compound & space group & system & method & result \\
\hline
TlMg2SbN4 & Pmn21, no. 31 & - & r²SCAN & electron band mass 0.14 mₑ \\
Sn2Pb2STe3 & P4mm, no. 99 & - & LAK & strong-absorption onset (α = 10 μm⁻¹) 1.295 eV; R at 589 nm 50.52 %; refractive index at 589 nm 4.785; refractive index at 193 nm 0.938; imaginary part of the refractive index at 193 nm 1.454 \\
SnPb2SrTe3S & Pm, no. 6 & - & mTASK & hole effective mass (harmonic mean over directions) 0.159 mₑ \\
C4H4N8 & P21/c, no. 14 & P = 4 GPa & r2SCAN+D3(BJ) & longest center-to-vertex distance in the N coordination polyhedron 1.366 Å; volumetric change -15.06 % \\
carbon disulfide & P42/mnm, no. 136 & P = 2 GPa & DFT-LDA & electron band mass 0.66 mₑ \\
SnTiPb2O6 & Fm-3m, no. 225 & - & GGA-PBEsol & heat of formation -1.90 eV atom⁻¹ \\
La2Ni4ZnGa3 & P-4m2 & - & GGA-PBEsol & heat of formation -0.51 eV atom⁻¹ \\
SbTe3 & Cmcm & - & r2SCAN+rVV10 & volume per atom 31.9 Å3/atom \\